First-principles data

* amorphous Si<sub>3</sub>N<sub>4</sub> surface with 4.3 NH<sub>2</sub> nm⁻² and 4.3 NH nm⁻², reaction N-H* + AsH3 → N-AsH2* + H2, 1.16 nm² cell: HSE06-D3(BJ)//r2SCAN+rVV10 (remark: r2SCAN+rVV10 missed its lab check on barriers; its edge-sharing tetrahedra may be unusually reactive; one patch of a glass that a learned potential made; the saddle covers only part of the step; the slab has a lower form) barrier height measured from the adsorbed state 2.36 eV, E<sub>TS</sub> − E(separated reactants) 1.85 eV
* the gas-phase dissociative ionization e⁻ + GaH(OiPr) → GaH + OiPr⁺ (rearranged) + 2 e⁻: r2SCAN-D4//ωB97X-D3(BJ) (remark: not checked against measurements) reaction threshold energy from thermochemistry at 0 K 8.17 eV
* monoclinic (P21/c) HfO<sub>2</sub> with Si on 6.25% of cation sites, the dopants filling adjacent cation planes in turn, normal to the polar phase's b axis, stress-free, Hf30Si2O64 cell: DFT-PBEsol (remark: not checked against measurements) calculated E<sub>g</sub> (counting any defect levels) 3.99 eV
* gas-phase electron–RhCl(OH) collision process yielding the Rh(OH)⁺ fragment ion, a neutral Cl atom and 2 free electrons: CCSD(T)//ωB97X-D3(BJ) (remark: not checked against measurements; a ground state's spin is unsure) reaction threshold energy from thermochemistry at 0 K 11.90 eV
* Si0.5Ge0.5(100)-(2×1), with one Cl on each dimer atom, band of the Ge-Cl stretch of Cl bonded to Ge (4 modes per cell), 1.2 nm² cell: rev-vdW-DF2 (remark: not checked against measurements; one random arrangement of the alloy) surface-normal component of the infrared intensity per cell 20 km/mol
* wurtzite ZnO, Nb<sub>Zn</sub> defect, charge +3, no free-carrier scattering, averaged over directions: PBEsol (partly with r2SCAN force constants) + T-matrix and Boltzmann transport (remark: the same calculation in r2SCAN missed its lab check on dopants that give free carriers; the defect's scattering is probably a little low; the change in the bonds probably reaches beyond the atoms calculated) defect concentration for a 10% reduction in lattice thermal conductivity at 300 K 6.6e+18 per cm³, defect concentration for a 50% reduction in lattice thermal conductivity at 300 K 1.1e+20 per cm³
* oxygen vacancy in amorphous In–Zn–O (In:Zn = 2:1), 168-atom sample no. 5: HSE06 (relaxed in HSE06) (remark: a learned potential made the glass; not checked against measurements; corrected for the glass's own relaxation) percolation barrier for migration, referenced to the deepest site, charge +2 1.08 eV
* reaction of adsorbed H<sub>2</sub>O with adsorbed O to form 2 adsorbed OH on the N/Ti-terminated (100) surface of TiN: harmonic transition-state theory on r2SCAN+rVV10//rev-vdW-DF2 (remark: the same calculation in rev-vdW-DF2 missed its lab check on barriers) log₁₀(k_−1/s⁻¹), reverse step, per site with θ = 1 for each reacting adsorbate, T = 300 °C 5.9
* Pt<sub>2</sub>Al<sub>3</sub> (P-3m1), jump of one matrix platinum atom into an adjacent vacant platinum site, 4.21 Å jump with fractional vector 1, 1, 0: DFT-PBEsol (remark: not checked against measurements; the jump passes through an intermediate minimum) migration barrier 2.88 eV
* gas-phase dissociative ionization e⁻ + HfMe → Hf + CH3⁺ + 2 e⁻: ωB97M-V//ωB97X-D3(BJ) (remark: not checked against measurements; an atom's spin-orbit lowering may be too small) reaction threshold energy from thermochemistry at 0 K 12.71 eV
* amorphous oxide with a metal composition of In:Ga:Zn = 1:3:2, O atom (neighbours Ga at 1.82 Å (which has 4 O), Zn at 1.89 Å (4 O), In at 2.10 Å (5 O); 2.66 Å from the defect) at interstitial H (charge -1; as H on metal; nearest metals Zn at 1.8 Å, In at 1.9 Å, Ga at 2.7 Å, In at 3.2 Å and Ga at 3.2 Å): HSE06 on r2SCAN geometries (remark: such values missed their lab check; a learned potential made the glass; usually not the lowest form at this charge) nuclear quadrupole coupling constant C_Q of ¹⁷O 5.50 MHz, electric field gradient asymmetry parameter 0.53
* solid Ru(C9H11O)(C5H5) (C9H11O has SMILES CCCC([O-])=C1C=CC=C1), molecular crystal, space group P212121, 4 formula units per primitive cell, hypothetical packing copied from the Fe analogue: rev-vdW-DF2 dens. 1.729 g/cc, shortest lattice parameter 5.580 Å, second largest of the lattice parameters a, b and c 10.027 Å, longest lattice parameter 20.697 Å